Q: What does r2SCAN give for Pt₂Zn in I4/mmm?
A: The lightness (L*) is 82, the CIELAB a* is 1, the yellowness (b*) is 6 and the CIELAB chroma is 6.

Q: What does r2SCAN+rVV10 give for In₂MgSe₄ in P4̄2m?
A: The me* is 0.18 m_e.

Task: estimate the r2SCAN result for Sc3TiCo4 in P4/mmm.
Answer: compression modulus 114 GPa

Task: estimate the r2SCAN result for TiVTc2 in Fm-3m.
Answer: wavelength at the reflectance minimum 530 nm and minimum reflectance of the dip 55 %

Task: estimate the r2SCAN+rVV10 result for C₁₁H₁₀N₂O₃S in P1̄.
Answer: ΔHf -0.23 eV/atom

Q: What does r2SCAN give for Na2TlAlF6 in R3?
A: The distance to the convex hull is 64 meV per atom, the cohesive energy Ec is 4.44 eV/atom, the crystallographic density Dx is 4.53 g/cc and the formation enthalpy with spin-orbit coupling is -3.111 eV/atom.

Task: estimate the r2SCAN result for Ga₃Mg₃Ru₂ in P6̄2m.
Answer: imaginary part of the dielectric constant due to interband transitions at 3 eV 11 and imaginary part of the dielectric constant due to interband transitions at 5 eV 11

Q: What does r2SCAN give for GeMg₂P₂Rh₅ in P4/mbm?
A: The mean atomic volume is 14.4 Å^3/atom.

Task: estimate the HSE06 result for Cl₈Na₂Zn₃ in R3̄m.
Answer: theoretical band-gap energy 5.51 eV

Task: estimate the r2SCAN+rVV10 result for AmCl₆Cs₂Li in Fm3̄m.
Answer: magnetization M 0.60 μ_B/atom

Q: What does r2SCAN give for As₂GeSY₄ in P2/m?
A: The unscreened Drude ħω_p is 2.00 eV, the smallest eigenvalue of the unscreened plasma frequency tensor is 1.79 eV, the lowest plasmon energy is 16.33 eV, the αs (opaque sample) is 63 %, the T_lum (film thickness 10 nm) is 43 % and the width of the hyperbolic frequency range is 0.00 eV.

Q: What does r2SCAN give for Pd₁₁Zr₉ in I4/m?
A: The Zr 4d PDOS per atom integrated over occupied states is 2.9, the EF-referenced center of mass of the occupied Zr 4d partial DOS is -2.57 eV, the Pd 4d PDOS per atom integrated over occupied states is 9.2 and the EF-referenced center of mass of the occupied Pd 4d partial DOS is -3.86 eV.